[r²SCAN with the gap of HSE06, with independent particles] Ba2P7Cl (space group P21/m): extinction coefficient κ of the film at a wavelength of 193 nm = 2.24, film n at 193 nm = 2.46
[r2SCAN] YSn2 (space group Cmcm): mass per unit volume = 6.85 g/cc, ΔE vs. competing phases = -21 meV per atom, cohesive energy (E_coh) = 4.16 eV per atom, total DOS at the Fermi energy = 0.39 per eV per atom